crystal & space group & system & theory & remark & substitution energy [eV] \\
\hline
tetragonal tin silicide SnSi3 & P-4m2 & tin-site bismuth (BiSn), 1 out of 8 & PBEsol & - & 1.0 \\
monoclinic Nb2W2CN3 & Pm & tungsten-site molybdenum (MoW) (next to 2 C and 4 N), 1 out of 6 & PBEsol & - & -0.2 \\
trigonal Mo2Se3Te & P3m1 & selenium-site arsenic (AsSe) (site 2 of 3), -1.5% biaxial strain in the (0001) plane, 1/27 doping & LDA & doubtful: it includes the strain energy of another functional's geometry & 1.3 \\
tetragonal AuGaAl intermetallic & I-4m2 & gallium-site silicon (SiGa), +4.5% biaxial strain in the (001) plane, 1/8 doping & PBEsol & - & 0.4 \\
tetragonal chromium titanium nitride CrTiN2 & P4/mmm & chromium-site cobalt (CoCr), 1 out of 8 & MACE-MPA-0 (machine-learned potential) & - & 1.3 \\
zinc-blende AlP & F-43m & As substituting for P, 1 in 27 & PBE & - & 0.4 \\
tetragonal indium aluminum nitride InAlN2 & I-42d & indium-site lead (PbIn), at a (001) biaxial strain of +1.2% (ordered structure's axes), site fraction 1/8 & PBEsol & - & 2.1 \\
RbLaAl2As2 & Pm & Pb substituting for As (3-fold site), 1 in 8 & PBEsol & doubtful: it includes the strain energy of another functional's geometry & 1.3 \\
TiZrCN & R3m & Ge substituting for C (next to 3 Ti and 3 Zr), 1 in 8 & PET-OMat-S (machine-learned potential) & - & 3.3 \\
trigonal InB2PAs2 & P3m1 & boron-site silicon (SiB) (next to 4 As), 1 out of 8 & r²SCAN & - & 0.7 \\
trigonal Sn3S2Se4 & P3m1 & tin-site bismuth (BiSn) (site 2 of 3), 1 out of 12 & r2SCAN+D3(BJ) & - & 1.1 \\
MgInAlO4 & R3m & Sn substituting for Al, 1 in 4 & LDA & doubtful: it includes the strain energy of another functional's geometry & 5.4 \\